DFT (r2SCAN) gives VMoB [Pnma] a ΔH<sub>f</sub> of -0.6 eV atom⁻¹.
DFT (r2SCAN) gives orthorhombic Cr<sub>3</sub>Al<sub>2</sub>B<sub>2</sub> [Cmmm] a ΔH<sub>f</sub> of -0.3 eV atom⁻¹.
r2SCAN+rVV10 gives rhombohedral LaAg<sub>3</sub>Cl<sub>6</sub> [R-3] a ΔH<sub>f</sub> of -1.5 eV atom⁻¹.
DFT (r2SCAN) gives hexagonal LaRh<sub>6</sub>GeAs<sub>3</sub> [P-6m2] a ΔH<sub>f</sub> of -0.8 eV atom⁻¹.
DFT (r2SCAN) gives sulvanite-type copper tantalum sulfide [P-43m] a ΔH<sub>f</sub> of -0.7 eV atom⁻¹.
DFT (r2SCAN) gives Pd7InSb2P2 [I4/mmm] a ΔH<sub>f</sub> of -0.4 eV atom⁻¹.
DFT (r2SCAN) predicts that monoclinic Ag<sub>7</sub>In<sub>2</sub>Sn<sub>2</sub> [C2/m] has a ΔH<sub>f</sub> of 0.1 eV atom⁻¹.
r2SCAN+U gives monoclinic CuMnRuO<sub>6</sub> [C2/c] a ΔH<sub>f</sub> of -1.2 eV atom⁻¹.